Q: What does r²SCAN+U give for EuAgP (P6₃/mmc, No. 194)?
A: The ΘCW is 5.2 K.